First-principles data

compound  case  functional  remark  stable charge state q at E_F = E_V (GaAs) [e]  thermodynamically stable charge state at E_F = E_CBM in GaAs [e]
As-site vacancy near the interface of Al₂O₃ atop As-terminated GaAs(001)  0.7 Å beneath the top (001) surface of GaAs, As-terminated, in contact with Al₂O₃, interface 1  DFT-HSE06  one site in one model; shallow levels aren't counted; includes a wider rearrangement of the stack; the defect moves or rebonds away from this site  0.00  -1